Crystal; Symmetry; System; Functional; Result
Hg1 K2 S1 Se3 Si1; Cm, #8; -; r2SCAN; enthalpy of formation -0.87 eV atom⁻¹
ordered Hf0.5Zr1.5MoSi2; Amm2, #38; +2% biaxial strain in the (001) plane, other dimensions held; HSE12; "average DOS within approximately ±0.2 eV of the Fermi level 0.255 states/eV per atom; strain energy 17.28 meV atom⁻¹; mean in-plane stress (negative in compression) 7.821 GPa"
C2H2Cl4; P2_1/c, #14; -; PBE0-1/3; calculated band gap E_g 8.35 eV
ordered Fe3Al0.75Ga0.25; Imm2, #44; spins ferromagnetic; HLE17; "average DOS within approximately ±0.4 eV of the Fermi level 0.677 states/eV per atom; DOS spin polarization near E_F -53.21 %; largest local magnetic moment (spin contribution) 2.507 μ_B"
Cr2 F8 Ni1 Sr1; Cmmm, #65; -; SOGGA; net magnetic moment μ 0.72 μ_B/atom
ordered Mg0.25Cd0.75S0.75Se0.25; Pmmm, #47; -; PBEsol; cell volume per atom 19.9 Å³/atom
SnPt2MoTe8; P2/m; -; vdW-DF3-opt2; average DOS within approximately ±0.4 eV of the Fermi level 0.572 states/eV per atom
Ti5Ni3; P4/mmm; +2.4% biaxial strain in the (001) plane, other dimensions held; PBEsol; calculated band gap E_g 0.00 eV